We ran DFT (PBEsol) on an SnS-type monolayer of GeS in its polar form (doped by two symmetric gates, carriers at 300 K, atoms held fixed) (remark: not checked against measurements; rough if the carriers fill a light pocket) and found that its E<sub>F</sub> relative to the VBM (p<sub>s</sub> = 10×10¹³ cm⁻²) is -411 meV, its E<sub>F</sub> relative to the VBM (p<sub>s</sub> = 3×10¹³ cm⁻²) is -142 meV, its E<sub>F</sub> relative to the VBM (p<sub>s</sub> = 1×10¹³ cm⁻²) is -48 meV, its Fermi energy minus conduction-band-edge energy for a 2D electron concentration of 1×10¹³ cm⁻² is 76 meV and its Fermi energy minus conduction-band-edge energy for a 2D electron concentration of 3×10¹³ cm⁻² is 132 meV. We ran r2SCAN+rVV10 on an α-In2Se3-type monolayer of Ga2S3 in its polar form (the polar form is taken with its fourfold metal below and sixfold above, doped by two symmetric gates, carriers at 300 K, atoms held fixed) (remark: not checked against measurements; rough if the carriers fill a light pocket) and found that its E<sub>F</sub> relative to the VBM (p<sub>s</sub> = 10×10¹³ cm⁻²) is -51 meV, its E<sub>F</sub> relative to the VBM (p<sub>s</sub> = 3×10¹³ cm⁻²) is 4 meV, its E<sub>F</sub> relative to the VBM (p<sub>s</sub> = 1×10¹³ cm⁻²) is 40 meV, its Fermi energy minus conduction-band-edge energy for a 2D electron concentration of 1×10¹³ cm⁻² is -14 meV and its Fermi energy minus conduction-band-edge energy for a 2D electron concentration of 3×10¹³ cm⁻² is 31 meV. When an NbOI2-type monolayer of NbOBr2 in its polar form (doped by two symmetric gates, carriers at 300 K, atoms held fixed) is calculated with DFT (PBEsol) (remark: not checked against measurements; rough if the carriers fill a light pocket), the E<sub>F</sub> relative to the VBM (p<sub>s</sub> = 10×10¹³ cm⁻²) is -2 meV, the E<sub>F</sub> relative to the VBM (p<sub>s</sub> = 3×10¹³ cm⁻²) is 37 meV, the E<sub>F</sub> relative to the VBM (p<sub>s</sub> = 1×10¹³ cm⁻²) is 68 meV, the Fermi energy minus conduction-band-edge energy for a 2D electron concentration of 1×10¹³ cm⁻² is 18 meV and the Fermi energy minus conduction-band-edge energy for a 2D electron concentration of 3×10¹³ cm⁻² is 76 meV.